We ran transition-state theory on HSE06-D3(BJ)//r²SCAN+rVV10 on the reaction Ru(PhEt)(Et-chd) → Ru(PhEt)* + Et-chd (Ru(PhEt)(Et-chd) = (1-ethyl-1,4-cyclohexadiene)(ethylbenzene)ruthenium) at a full inhibitor layer of (dimethylamino)trimethylsilane (bound by SiMe3(NMe2) + H* → SiC3H9* + C2H7N; 0.7 per nm²) on methylated a-SiO2 (SiOCH model) with 2.8 Si-CH3 and 1.4 OH per nm² (1.45 nm² periodic slab, gas held at 10 Pa) (remark: not checked against measurements; crowded by its periodic images; no saddle was found; one patch of a glass that a learned potential made; the products lie above the transition state; the slab may have a lower form; with estimated vibrations) and found that its log10(net TOF / s⁻¹) at 150 °C, without competing reactions is -36.6, its log10(net TOF / s⁻¹) at 250 °C, without competing reactions is -29.6 and its log10(net TOF / s⁻¹) at 350 °C, without competing reactions is -24.8.